DFT results

Within r2SCAN+rVV10, Ti₂N(111) with a Ca(001) overlayer is found to have a work of separation W_sep of 1.33 J/m^2, a min(W_sep, 2γ_metal) of 1.10 J/m^2, a Young–Dupré contact angle of 0 degrees and an interfacial distance of 2.50 Å. the Al₀.₅Zr₀.₅O₁.₅N₀.₁₇/4H-SiC interface was studied in r2SCAN with hybrid band edges (remark: a learned potential made the glass; this method failed a lab check: barrier for electrons), where its conduction band offset (CBO, the insulator relative to the semiconductor) equals 0.408 eV. Within r2SCAN, the interface between LaOs₂ and AlN(0001) is found to have an interfacial energy σ of 1.26 J/m^2. ZnGeAs₂(100) on a ZnSiAs₂(100) substrate, lattice match 3 was studied in r2SCAN+rVV10 with HSE06 band edges (remark: not checked against measurements), where its valence band lineup (film measured from the substrate) equals 0.26 eV and its conduction band lineup (film measured from the substrate) equals -0.41 eV. hexagonal MoS₂(0001) with a TiGe₂(010) overlayer was studied in r2SCAN+rVV10 with HSE06 band edges (remark: this method failed a lab check: a barrier's change between two metals on one substrate), where its n-SBH equals 0.42 eV and its p-SBH equals 1.03 eV. the WTeSe/WTe₂ vdW heterojunction was studied in HSE06 with r2SCAN's spin-orbit shift, where its calculated band gap of the bottom layer equals 1.139 eV and its calculated band gap of the top layer equals 1.493 eV. Sr0.5Ca0.5SnO3/KTaO3 on SrTiO3(001) was studied in a dielectric-dependent hybrid+SOC, where its valence band lineup (first layer measured from the second layer) equals -0.386 eV, its calculated band gap of the first layer equals 4.999 eV and its calculated band gap of the second layer equals 3.854 eV. Within r2SCAN+rVV10 with HSE06 band edges, SiC(110) [F4̄3m] with a TmIn₃(100) overlayer (remark: this method failed a lab check: a barrier's change between two metals on one substrate; 4f levels left out) is found to have an n-SBH of 0.85 eV and a p-SBH of 1.37 eV. Within r2SCAN, the interface between Er and GaP(001) is found to have an interfacial energy σ of -3.62 J/m^2. Within r2SCAN+rVV10, a cubic CdS(100)/PtAs₂(100) junction is found to have a work of separation W_sep of 0.94 J/m^2, a shortest interfacial contact distance of 2.56 Å and a dipole-induced potential shift at the interface of -0.81 eV. Within r2SCAN, amorphous Zn0.9Sr0.1O1 on GaN (remark: a learned potential made the glass) is found to have a density of the dielectric of 5.113 g/cm3 and an optical permittivity of the dielectric of 4.025. Ca₂GeO₄(010) on a cubic ZnS(110) substrate was studied in r2SCAN+rVV10 with HSE06 band edges, where its valence band lineup (film measured from the substrate) equals -1.75 eV and its conduction band lineup (film measured from the substrate) equals 0.30 eV. Within r2SCAN, amorphous Ta0.6Si0.4O2.3 on Si (remark: a learned potential made the glass; this method failed its lab check) is found to have a density of the dielectric of 5.042 g/cm3 and an optical permittivity of the dielectric of 3.119. Within r2SCAN+rVV10 with HSE06 band edges, P42/nmc ZrO2(001) on Fd-3m MgAl2O4(100) is found to have a valence band lineup (film measured from the substrate) of 0.92 eV and a conduction band lineup (film measured from the substrate) of -0.66 eV. the Si₀.₆Al₀.₄O₁.₈/InAs interface was studied in r2SCAN (remark: a learned potential made the glass; this method failed its lab check), where its density of the dielectric equals 2.327 g/cm3 and its optical permittivity of the dielectric equals 2.228. Within r2SCAN with hybrid band edges, the Dy₀.₇Hf₀.₃O₁.₆₅/4H-SiC interface (remark: a learned potential made the glass; 4f levels left out) is found to have a valence band offset (VBO, barrier for holes) of 2.67 eV.